First-principles data

compound & symmetry & case & theory & remark & result & observed \\
\hline
Nb3Au2 & I4/mmm & - & GGA-PBE & - & shear modulus 60 GPa; Young's modulus 161 GPa & - \\
CoHfSi & Pnma & - & PBEsol+DMFT at 600 K with a fixed double counting & - & magnetic ions' share of the states at the poorer edge of the gap by DMFT, taken as 0 if there is no gap or a wide band sets it 0.0 %; mean lasting moment of the Co atoms by DMFT 0.2 μB & - \\
Fe$_2$Te$_2$Tl & Cmmm & - & r²SCAN & - & density 7.37 g/cm³; energy above competing phases 39 meV/atom; cohesive energy 3.34 eV/atom & - \\
Ge$_2$SSe & Pmc2$_1$ & - & rev-vdW-DF2 & - & volume 22.6 Å³/atom & - \\
HgO$_3$Sb & P$\bar{3}$1m & - & HSE06 & - & theoretical least direct gap 2.14 eV & - \\
Ge$_2$KN$_3$ & Pbcn & - & r²SCAN & - & theoretical band gap 2.40 eV & - \\
Cl$_6$NiRb$_2$V & Fm$\bar{3}$m & - & r2SCAN+U & - & density 3.39 g/cm³; energy above competing phases 54 meV/atom & - \\
C$_3$Li$_5$Nb$_4$ & P$\bar{3}$m1 & - & a learned potential, which relaxed it where DFT didn't & - & volume, as a learned potential alone relaxes it 15.79 Å³ per atom; formation energy, as a learned potential alone relaxes it -0.310 eV per atom; energy above rivals, as a learned potential alone relaxes it 104 meV per atom & - \\
CsORb & R3m & - & r2SCAN+rVV10 & - & formation energy -1.13 eV/atom & - \\
CrMnO$_4$Zn & P4$_3$ & - & HSE06 & - & theoretical band gap 2.55 eV & - \\
Ba3AlSiH5 & R3m & - & HSE06 & - & theoretical band gap 1.29 eV & - \\
CaNi$_3$O$_6$ & C2/m & - & r²SCAN & - & largest atomic moment 1.59 μB; magnetisation 0.00 T; lead of parallel spins over the best other order -8 meV per magnetic atom & - \\
Cl$_{11}$Mo$_3$O$_3$ & Cm & - & r²SCAN & the magnetic order is undecided & largest atomic moment 0.27 μB; magnetisation 0.03 T; size of the spin polarisation at Fermi level 100 %; lead of parallel spins over the best other order 4 meV per magnetic atom & - \\
AlBO$_4$V & Pnma & - & r²SCAN & - & theoretical band gap 2.80 eV & - \\
CoPdF4 & I41md & - & r2SCAN+U & - & density 5.19 g/cm³; energy above competing phases 16 meV/atom & - \\
Nb$_2$O$_{11}$Tm$_4$ & Cm & - & GGA-PBE & 4f moments left out & magnetic moment 0.00 μB/atom & - \\
CsF$_5$Zr & Imma & - & r²SCAN & - & magnetic moment 0.00 μB/atom & - \\
LaPuOF5 & P-6m2 & - & HSE06 & - & band gap by HSE06 2.40 eV & - \\
Br$_3$F$_3$Ti$_2$ & Amm2 & - & HSE06 & - & theoretical band gap 2.39 eV & - \\
PtScZn$_2$ & Pmmn & - & r²SCAN & - & volume 15.6 Å³/atom & - \\
KO$_3$ & Imm2 & - & r²SCAN & the magnetic order is undecided & magnetic moment 0.00 μB/atom & - \\
Na$_2$O & Fm$\bar{3}$m & ion: Na, by: vacancy, directions: 1 & r2SCAN (on a learned potential's structures, which DFT didn't relax again where its forces were small, with any size correction from that potential's own relaxations) & - & migration barrier for Na by vacancies along the easiest path 0.21 eV & - \\
Eu2Rh5B4 & Fmmm & - & r²SCAN & - & largest atomic moment 6.69 μB; magnetisation 1.01 T; size of the spin polarisation at Fermi level 72 %; lead of parallel spins over the best other order 13 meV per magnetic atom & - \\
1T-Se$_2$Zr & P$\bar{3}$m1 & - & r2SCAN+rVV10 & - & density 5.38 g/cm³; energy above competing phases -127 meV/atom; cohesive energy 5.36 eV/atom & density = 5.47 g/cm³, cohesive energy = 5.09 eV per atom (heats of formation) \\